AM05 predicts that FeCoPt [P63/mmc] (at 6 gigapascals) has a net magnetization of 1.61 Bohr magnetons per atom.
DFT (PBEsol) predicts that Ba2LaAcO4Cl2 [Amm2] has a theoretical VBM–CBM gap of 3.23 eV.
DFT (r2SCAN) predicts that aluminium nitride [Fm-3m] has a harmonic average of the effective mass of holes over crystal directions of 0.583 m_0.
DFT (PBEsol) gives TaWSe5 [C2/c] a formation enthalpy of -0.13 eV atom⁻¹.
DFT (PBEsol) gives Ba3Co2O6 [I4/mmm] a net magnetization of 0.58 Bohr magnetons per atom.
DFT (PBEsol) gives CsRbPb2Br6 [P4/mmm] (remark: without LO-TO splitting) a highest Γ-point phonon frequency of 165 cm-1.
DFT (PBEsol) gives Cd4SSe2Te [I-42m] a formation enthalpy of -0.52 eV atom⁻¹.
TM predicts that Ru7PtNi2 [P3m1] (remark: doubtful: it includes the strain energy of another functional's geometry) has a formation enthalpy of 0.08 eV atom⁻¹.
DFT (PBEsol) predicts that La2YCu3O6 [C2/m] has an atomic volume of 16.8 Å³/atom.
SCAN+rVV10 predicts that LiNbIrAl [F-43m] has an atomic volume of 14.1 Å³/atom.
hybrid DFT (HSE06) gives Pd3In2Sn3 [R-3m] (at 10 gigapascals) a theoretical VBM–CBM gap of 0.00 eV.
DFT (r2SCAN) gives Cd3BeS2Te2 [Pmm2] a formation enthalpy of -0.61 eV atom⁻¹.
DFT (r2SCAN) predicts that Sc5HfN6 [C2/m] (-1% [100] uniaxial strain) has a N(E) within ~0.4 eV of EF of 0.121 states/eV per atom, an E_strained − E_unstrained of 1.614 meV atom⁻¹ and a stress along the uniaxial loading direction (positive for tension) of -4.273 GPa.
PET-MAD-S 1.6 (machine-learned potential) gives Pb5GeSn4 [R3m] a softest optical mode frequency at q = 0 (negative if unstable) of 18.04 cm-1.
r²SCAN+rVV10 predicts that silicon ditelluride [Pa-3] has an atomic volume of 25.8 Å³/atom.
HSE06+D3 predicts that CH4N2Se [Pmc21] (at 3 gigapascals) has an atomic volume of 9.9 Å³/atom.
r²SCAN+D3(BJ) predicts that Be2Cl3I [Cm] has a formation enthalpy of -1.44 eV atom⁻¹.
hybrid DFT (HSE06) predicts that LuZnPO [R-3m] (-1.2% [0001] uniaxial strain) has a theoretical direct gap Eg,dir of 1.980 eV, an E_strained − E_unstrained of 1.289 meV atom⁻¹ and a stress along the uniaxial loading direction (positive for tension) of -2.041 GPa.
HSE06@PBE predicts that W2S3Se [Cm] (+1.2% biaxial strain in the (100) plane) has a theoretical VBM–CBM gap of 1.31 eV.
GAM predicts that Ta3Mn8Zn [P3m1] has a N(E) within ~0.4 eV of EF of 1.061 states/eV per atom, a spin polarisation near the Fermi level of 20.81 % and a maximum spin magnetic moment on a single atom of 1.854 μ_B.
hybrid DFT (HSE06) predicts that lithium azide [R-3m] has a theoretical direct gap Eg,dir of 5.473 eV.
PET-OMat-S (machine-learned potential) gives CuCr2Se4 [Fd-3m] (-2.25% strain along the [111] axis, no transverse cell relaxation) an E_strained − E_unstrained of 3.532 meV atom⁻¹ and a stress along the uniaxial loading direction (positive for tension) of -2.630 GPa.
PET-OMAD-S (machine-learned potential) predicts that AgIn [P6/mmm] has an atomic volume of 22.1 Å³/atom.
WC predicts that CaYIr2Ga [Imm2] has a theoretical VBM–CBM gap of 0.00 eV.